{"formula": "KGdTe2", "sg": "R-3m", "case": "(11-20) surface, 8.9 Å film", "xc": "PBEsol", "surface energy [J/m²]": 0.50}
{"formula": "CuNiTe", "sg": "F-43m, No. 216", "xc": "MACE-MPA-0 (machine-learned potential)", "remark": "without LO-TO splitting", "highest zone-center phonon frequency [cm⁻¹]": 179}